Q: What does r²SCAN give for PtSeO₄ [Cmcm, #63] (at p = 5 GPa)?
A: The cell volume per atom is 11 Å^3/atom.

Task: estimate the r²SCAN result for IrCoNi₂Al₄ [I4mm, #107].
Answer: cell volume per atom 12 Å^3/atom

Task: estimate the GGA-PBEsol result for Ti₆C₃N₂ [C2/m, #12] (biaxially strained by -2% in the (010) plane).
Answer: cell volume per atom 10 Å^3/atom

Q: What does GGA-PBEsol give for Zr₃Sc₃Rh₄In₆ [Amm2, #38]?
A: The cell volume per atom is 19 Å^3/atom.